Simulation summary

We ran MACE-MPA-0 (machine-learned potential) on monoclinic Rb2Sn2SrTe4 [C2/m, #12] and found that its lowest optical phonon at the zone centre (negative if imaginary) is 23.89 cm⁻¹.

When rhombohedral Co6Ni3Ti2W [R3m, #160] is calculated with PBEsol, the density of states within about 0.4 eV of the Fermi level is 0.977 states/eV per atom, the shear modulus (Hill average) is 127.1 GPa, the Young's modulus (Hill average) is 326.7 GPa, the elastic constant C11 is 434.8 GPa, the elastic constant C12 is 174.6 GPa and the elastic constant C13 is 146.2 GPa.